Calculated properties

1. ZnCN2 (zinc cyanamide) (space group I-42d): r2SCAN+rVV10 magnetic moment 0.00 μB/atom
2. monoclinic LiYO2 (space group P21/c): r2SCAN meta-GGA lattice thermal conductivity along a at 300 K by the Boltzmann equation in r2SCAN 7.38 W/(m K), lattice thermal conductivity along b at 300 K by the Boltzmann equation in r2SCAN 6.97 W/(m K), lattice thermal conductivity along c at 300 K by the Boltzmann equation in r2SCAN 6.35 W/(m K), free path beyond which half of the heat is carried at 300 K by the Boltzmann equation in r2SCAN 34.7 nm, mean lattice thermal conductivity with one isotope of each element at 300 K by the Boltzmann equation in r2SCAN 7.10 W/(m K), share of the heat-carrying phonons' scattering that is by four-phonon collisions at 300 K by the Boltzmann equation in r2SCAN 4.5 %
3. Co6Ge6Sc (0001) surface (space group P6/mmm): r2SCAN meta-GGA surface energy 1.69 J/m2
4. orpiment (As2S3) (space group P21/c): HSE06 hybrid DFT calculated band gap 2.72 eV [lab value: band gap 2.5 eV (monoclinic)]
5. Ca2HoTaO6 (space group P21/c), (001) surface: r2SCAN meta-GGA surface energy 1.27 J/m2
6. ordered Hf0.5Zr1.5S3 (space group C2/m): r2SCAN meta-GGA formation energy -1.85 eV/atom
7. VMo2O6 (space group P42/mnm): HSE06 hybrid DFT narrowing of the HSE06 gap on aligning the spins 0.32 eV, HSE06 gap with parallel spins 0.00 eV
8. BiInTe (space group Pnma), (301) surface: r2SCAN meta-GGA (remark: perhaps lowered by a distortion) surface energy 0.37 J/m2